First-principles data

* hexagonal intermetallic CoGa₂Al₆(101̄1) slab (P6̄2m), spin polarisation off: r2SCAN surface energy per unit area 1.08 J/m^2
* triclinic AuSbF₆ (P1̄): HSE06 computed energy band gap 2.97 eV